DFT results

compound & system & theory & remark & core-level Xe 3d5/2 binding energy (from the vacuum level of the adsorbate-free surface, calibrated to one measured line) [eV] \\
\hline
bare MgO(100) & Xe atom (no bond to the surface) of reacted XeF2 (split into Xe (with no bond to the surface) and 2 × F (on Mg)), coverage 0.71 per nm² & r2SCAN ΔSCF on r2SCAN+rVV10 geometries & its lab check passed, but had no case like this; other products may be lower & 675.17 \\